Formula & System & Method & Remark & Result \\
\hline
gaseous MoS & name: molybdenum monosulfide & binary-encounter-Bethe (BEB) theory on G0W0 levels//ωB97X-D3(BJ) & not checked against measurements & maximum total electron-impact ionization cross section 11.3 Å²; electron energy E$_{max}$ at peak ionization cross section 57 eV \\
gaseous BCl3(py) & name: trichloro(pyridine)boron & binary-encounter-Bethe (BEB) theory on G0W0 levels//ωB97X-D3(BJ) & this method missed its lab check & maximum total electron-impact ionization cross section 25.2 Å² \\
gaseous N(OH) & name: hydroxonitrogen & binary-encounter-Bethe (BEB) theory on Hartree-Fock orbitals with an ωB97M-V threshold & this method missed its lab check & maximum total electron-impact ionization cross section 3.30 Å² \\
gaseous CI3 & name: triiodomethyl radical & binary-encounter-Bethe (BEB) theory on G0W0 levels//ωB97X-D3(BJ) & this method missed its lab check & maximum total electron-impact ionization cross section 18.7 Å² \\
gaseous Zn(OMe) & name: methoxozinc & binary-encounter-Bethe (BEB) theory on Hartree-Fock orbitals with an ωB97M-V threshold & this method missed its lab check & maximum total electron-impact ionization cross section 7.47 Å² \\
gaseous ReO3F & name: fluorotrioxorhenium & binary-encounter-Bethe (BEB) theory on G0W0 levels//ωB97X-D3(BJ) & not checked against measurements & maximum total electron-impact ionization cross section 9.54 Å²; electron energy E$_{max}$ at peak ionization cross section 102 eV \\
gaseous WCl5(OH2) & name: aquapentachlorotungsten & binary-encounter-Bethe (BEB) theory on G0W0 levels//ωB97X-D3(BJ) & not checked against measurements & maximum total electron-impact ionization cross section 25.0 Å²; electron energy E$_{max}$ at peak ionization cross section 70 eV \\
gaseous SiCl2(OiPr) & name: dichloro(isopropoxo)silicon & binary-encounter-Bethe (BEB) theory on G0W0 levels//ωB97X-D3(BJ) & this method missed its lab check & maximum total electron-impact ionization cross section 19.7 Å² \\
gaseous Al(CH2Ph)Cl2 & name: (benzyl)dichloroaluminium & binary-encounter-Bethe (BEB) theory on Hartree-Fock orbitals with an ωB97M-V threshold & this method missed its lab check & maximum total electron-impact ionization cross section 23.2 Å² \\
gaseous GaH2(NEtMe) & name: (ethylmethylamido)dihydridogallium & binary-encounter-Bethe (BEB) theory on G0W0 levels//ωB97X-D3(BJ) & this method missed its lab check & maximum total electron-impact ionization cross section 15.4 Å² \\
gaseous ZnF(acac) & name: (acetylacetonato)fluorozinc & binary-encounter-Bethe (BEB) theory on Hartree-Fock orbitals with an ωB97M-V threshold & this method missed its lab check & maximum total electron-impact ionization cross section 16.0 Å² \\
gaseous PdF2 & name: palladium difluoride & binary-encounter-Bethe (BEB) theory on G0W0 levels//ωB97X-D3(BJ) & not checked against measurements; a ground state's spin is unsure & maximum total electron-impact ionization cross section 7.77 Å²; electron energy E$_{max}$ at peak ionization cross section 104 eV \\